Calculated properties

We ran DFT (PBEsol) on the band of the O-H stretch of weakly hydrogen-bonded OH bonded to Si (the lower in wavenumber of 2 such; one mode per cell) at the reacting site after the step O-H* + BCl3 → O-BCl2* + HCl on α-cristobalite SiO2(101) with a single-silanol density of 4.9 nm⁻² (computational cell 1.6 nm² in area) (remark: such values missed their lab check in r2SCAN+rVV10; the product may have lower forms) and found that its vibrational frequency in the harmonic approximation is 3478 1/cm.